Computed values

crystal, system, functional, remark, result
amorphous SiO2 with 4.1 OH per nm², "band of the symmetric Si-C stretch of CH3 bonded to Si (mixed with the motion of the slab's own bonds; one mode per cell) at the reacting site after the step O-H* + SiMe3(NMe2) → O-SiMe2(NMe2)* + CH4, 1.5 nm² cell", PBEsol, "not checked against measurements; one small patch, and a learned potential made the glass; the product may have lower forms; less sure, as it couples to atoms that were held; rough, from few k-points", "infrared intensity (per cell, summed over both in-plane directions) 22 km/mol"
clean Si(111)-2×2 with adatoms, "band of the antisymmetric deformation of SnH3 bonded to Si (2 modes per cell) at the reacting site after the step SnH4(g) → SnH3* + H* (at an adatom and the nearest rest atom (bare Si and bare Si)), 1.5 nm² cell", rev-vdW-DF2, not checked against measurements; the product may have lower forms, "infrared intensity (per cell, field normal to the surface) 0.1 km/mol"